First-principles data

When the splitting of the SiH2-Si bond by F⁻ at a (100)-type edge atom of a water-solvated ten-atom silicon cage with dangling bonds saturated by hydrogen (3 further explicit waters, etchant at 1 mol/L, direct path with no adduct) is calculated with r2SCAN-D4/SMD//B3LYP-D4 (remark: this method missed its lab check), the Gibbs free energy barrier at 25 °C (largest rise from the reactants or any preceding minimum) is 92.4 kJ mol⁻¹ and the per-bond log10 TST rate (rate in s⁻¹) for 1 M etchant at T = 25 °C is -3.4. When the reaction Ru(tmm)(CO)3 → RuC7H6O3(CH3)* (in which the surface's Si-C bond parts, with what it took from the surface in brackets; Ru(tmm)(CO)3 = tricarbonyl(trimethylenemethane)ruthenium) on amorphous SiO2 with Si-bound CH3 groups at an areal density of 4.1 nm⁻² (1.45 nm² cell) is calculated with HSE06-D3(BJ)//r2SCAN+rVV10 (remark: r2SCAN+rVV10 missed its lab check on barriers; may include the release of crowding strain; one patch of a glass that a learned potential made; the saddle may be that of another motion; the slab may have a lower form), the energy barrier with respect to the adsorbed state is 3.63 eV and the apparent barrier (transition state vs. separated reactants) is 3.00 eV. When the reaction SiH4(g) + Cl* → H* + SiH3Cl(g) (exchange with a surface group; the two bonds swap partners) at a surface Si atom on Cl-covered Si(001)-(2×1) whose reaction site has one P atom directly underneath (2.36 nm² cell) is calculated with rev-vdW-DF2//r2SCAN+rVV10 (remark: not checked against measurements; includes a rearrangement after desorption), the maximum uphill energy along the full pathway through desorption, from any state to any later one is 1.45 eV. We ran RPBE on Cu3Au-type TaIr3 (remark: not checked against measurements) and found that its ρ₀λ product (constant mean free path approximation) is 13.6 ×10⁻¹⁶ Ω m². We ran transition-state theory on r2SCAN+rVV10 on tetrakis(dimethylamido)hafnium adsorbed on a full inhibitor layer of diethyl sulfide (bound by Et2S → C2H5S* + C2H5*; 2.5 per nm²) on bare Ru(0001) surface (1.57 nm² cell) (remark: not checked against measurements; with estimated vibrations) and found that its Arrhenius Ea for molecular desorption at 250 °C is 0.78 eV, its log₁₀ of the Arrhenius prefactor for desorption of the intact molecule, in s⁻¹, at 250 °C is 19.1, its 150 °C rate constant for desorption as the intact molecule, as log10(k/s⁻¹) is 9.8, its 250 °C rate constant for desorption as the intact molecule, as log10(k/s⁻¹) is 11.6 and its 350 °C rate constant for desorption as the intact molecule, as log10(k/s⁻¹) is 12.8. We ran DFT-PBEsol on wurtzite-type Al0.75Sc0.25N with gallium substituted on 25% of the cation sites (stress-free, one quasi-random Al24Sc12Ga12N48 cell, uniform polarization reversal through the layered hexagonal structure) (remark: not checked against measurements) and found that its ΔEsw (switching barrier) is 152.8 meV per formula unit and its energy of the switched state relative to the initial state, with the dopant sites unchanged is 2.9 meV per formula unit. When SiH3OC(CH3)(CHC(CH3)(O))* → acac* + SiH3* on Rh(111) (acac: acetylacetonate) is calculated with harmonic transition-state theory on optB88-vdW//rev-vdW-DF2 (remark: the same calculation in rev-vdW-DF2 missed its lab check on barriers; a lower, chelated state may have been missed; the barrier may be far too high, as the path may not begin at the reactant's lowest pose; it probably has a faster way to split; no saddle was found on the path; a reactant or product has no intact minimum; further bonds break past the saddle), the 200 °C forward rate constant, log10(k/s⁻¹) is 5.2, the 300 °C forward rate constant, log10(k/s⁻¹) is 6.9 and the 400 °C forward rate constant, log10(k/s⁻¹) is 8.1. We ran CCSD(T)//ωB97X-D3(BJ) on the gas-phase dipolar dissociation e⁻ + RuCl2(NH2) → RuCl2⁻ + NH2⁺ + e⁻ (remark: not checked against measurements) and found that its thermodynamic threshold energy at 0 K is 10.67 eV.